Computed values

| formula | space group | theory | remark | formation energy from the elements [eV per atom] | measured |
|---|---|---|---|---|---|
| Li$_{2}$TaNbO$_{6}$ | R3, no. 146 | r2SCAN | - | -2.8 | - |
| Co2SiO4 | Fd-3m | LDA | doubtful: it includes the strain energy of another functional's geometry | -1.8 | Co2SiO4 (orthorhombic, Pnma): formation enthalpy -1411 kJ/mol |
| KCNSe | Pbcm, no. 57 | vdW-DF | - | -0.5 | - |
| PbCd$_{2}$SSe$_{2}$ | P$\bar{3}$m1, no. 164 | r2SCAN | - | -0.7 | - |
| defect chalcopyrite CdIn2Te4 | I-4 | PBEsol | - | -0.3 | - |
| TiGe$_{2}$O$_{6}$ | C2, no. 5 | PBEsol | - | -2.2 | - |
| TaNbTe$_{5}$ | Pm, no. 6 | PET-OMat-S (machine-learned potential) | - | 0.0 | - |
| Nd$_{2}$HgSiO$_{6}$ | P4/mmm, no. 123 | MACE-MPA-0 (machine-learned potential) | - | -2.2 | - |